formula  system  method  remark  result
dimerized Si(100)-(2×1), θ(H) = 1 ML, one H on every dimer atom  reaction Si-H* + SiPh(OMe)3 → Si-SiPh(OMe)2* + MeOH (ligand exchange on a hydrogen-ended surface), surface cell area 1.18 nm²  r²SCAN+rVV10  -  H-O distance at the transition state (a bond that the reaction forms) 1.00 Å; Si-Si distance at the transition state (a bond that the reaction forms) 2.95 Å; Si-H distance at the transition state (a bond that the reaction breaks) 2.22 Å; Si-O distance at the transition state (a bond that the reaction breaks) 1.79 Å; lower bound on the transition state's imaginary frequency 95 cm-1
hydrolytic Si–N scission by the acid H3O⁺(aq) in a Si(NH2)3-NHSiH3 cluster representing silicon nitride  1 M etchant, 3 more waters treated explicitly, associative channel  ωB97M-V/C-PCM//B3LYP-D4  this method missed its lab check  Gibbs energy of the reactant complex relative to the separated reactants (25 °C) -28.1 kJ/mol; Gibbs energy of the first transition state relative to the separated reactants (Si-O forms, 25 °C) -9.9 kJ/mol; Gibbs energy of the first intermediate relative to the separated reactants (adduct, 25 °C) -22.5 kJ/mol; Gibbs energy of the second transition state relative to the separated reactants (3 H transfers, 25 °C) 1.7 kJ/mol; Gibbs energy of the second intermediate relative to the separated reactants (adduct, 25 °C) -76.1 kJ/mol; Gibbs energy of the third transition state relative to the separated reactants (Si-O forms, 25 °C) -21.5 kJ/mol
perovskite polymorph of LaLuO3  pseudomorphic (001) layer, equibiaxial strain +3%, crystal symmetry P21/m, pseudocubic axis convention a ≤ b  GGA-PBEsol  the same calculation in PBEsol on the r2SCAN+rVV10 structure missed its lab check  optical permittivity along a 4.70; optical permittivity along b 4.48; optical permittivity along c 4.65
clean molybdenum (110) surface  reaction Ru(tmm)(CO)3 → Ru(tmm)(CO)2* + CO* (Ru(tmm)(CO)3 = tricarbonyl(trimethylenemethane)ruthenium) at a full inhibitor layer of butylphosphonic acid (bound by BuPO3H2 → PC4H10O3* + ½ H2; 5.9 per nm²), 1.54 nm² supercell, gas pressure 10 Pa  transition-state theory on optB88-vdW//r²SCAN+rVV10  not checked against measurements; a surface atom is drawn up, over an unknown barrier; from a constrained structure, not a true saddle; its electronic state is in doubt; the inhibitors move aside, over an unknown barrier; with estimated vibrations  log10 of the rate constant of the reaction from the adsorbed state in s⁻¹ (250 °C) -85.7